First-principles data

- CdGa₅Al₅O₁₆ (Cm, monoclinic): r²SCAN calculated max. energy gap near EF 3.221 eV, calculated HOMO-LUMO gap 3.221 eV
- Ca₂HgI₄ (R3̄m, rhombohedral): GW (G0W0 from r2SCAN) calculated max. energy gap near EF 5.388 eV, calculated HOMO-LUMO gap 5.388 eV